Compound  Symmetry  Case  Theory  Result
Zn₃Ag intermetallic  Cmmm  on the lattice of Cd3Ag  DFT (PBEsol)  lowest optical phonon at the zone centre (negative if imaginary) 25.73 cm⁻¹
Ca₂GeSiN₄  I4̄  -  DFT (PBEsol)  lowest optical phonon at the zone centre (negative if imaginary) 148.8 cm⁻¹; mean electronic relative permittivity 5.379; long-wavelength refractive index (mean over directions) 2.319; birefringence (extraordinary less ordinary index) -0.055
SnGe7C2  I-4m2  -  DFT-LDA  lowest optical phonon at the zone centre (negative if imaginary) 42.12 cm⁻¹
ScAlSi2O7  C2  -  MACE-MPA-0 (machine-learned potential)  lowest optical phonon at the zone centre (negative if imaginary) 104.5 cm⁻¹
NbVAg8  Cmmm  -  DFT (r2SCAN)  lowest optical phonon at the zone centre (negative if imaginary) 58.18 cm⁻¹
LuGaTe₃ (lutetium gallium telluride)  Cmc2₁  on the lattice of ScGaTe3  PET-OMat-S+D3(BJ) (machine-learned potential)  lowest optical phonon at the zone centre (negative if imaginary) 30.51 cm⁻¹
CdHg4S3Te2  R3m  on the lattice of MgHg4S3Te2  PET-MAD-S 1.6 (machine-learned potential)  lowest optical phonon at the zone centre (negative if imaginary) 16.29 cm⁻¹
L12 Pt₃Ag  Pm3̄m  -  DFT (PBEsol)  lowest optical phonon at the zone centre (negative if imaginary) 125.1 cm⁻¹; electron-phonon coupling constant λ 0.344; electrons' mean free path at 300 K 11.69 nm